Computed values

compound  system  theory  remark  ν_harm [cm⁻¹]
cubic Y2O3  defect pair of aluminum at the yttrium position and a vacancy on the yttrium sublattice, charge -3, C1 symmetry, local vibrational mode: the 2nd highest of 2 found about its light atoms, mostly of atoms other than the defect's Al  HSE06 at r²SCAN's lattice  its lab check passed, but had no case like this  702